intermetallic Zr2Sn (space group I4/mcm), neutral Zr vacancy (V_{Zr}), 24-atom simulation cell, Zr-rich chemical potentials / DFT-LDA (remark: doubtful: it includes the strain energy of another functional's geometry) / formation energy E_f: 3.56 eV